First-principles data

formula & system & method & remark & Al 2p3/2 relative binding energy (substrate line set to zero) [eV] \\
\hline
bare alpha-Al$_{2}$O$_{3}$ (0001) & surface Al atom (bonded to 3 O, and to O of the adsorbate; 0.3 Å above the adsorbate-free surface's top heavy atom) beside intact adsorbed H2O2, coverage 0.73 × 10¹⁴ cm⁻² & PBEsol ΔSCF on r2SCAN+rVV10 geometries & - & 0.25 \\
clean (110) surface of NiAl & surface Al atom (bonded to 6 Ni and 4 Al, and to S of the adsorbate; level with the adsorbate-free surface's top heavy atom; one of 2 alike) beside reacted COS (split into CO (on Ni) and S (on Al and Ni)), coverage 1.08 × 10¹⁴ cm⁻² & PBEsol ΔSCF on r2SCAN+rVV10 geometries & its lab check passed, but had no case like this; other products may be lower & 0.37 \\